First-principles data

formula & case & functional & remark & Δ$_{r}$E for separately adsorbed species [eV] \\
\hline
elementary step O$_{2}$* → 2O* on Ir(111) in the presence of 7.8 CO* per nm² & 1.03 nm² cell & RPBE//rev-vdW-DF2 & not checked against measurements & -1.95 \\
scission of surface-bound COOH into surface-bound CO and OH on Rh(100) & - & rev-vdW-DF2 & not checked against measurements & -0.60 \\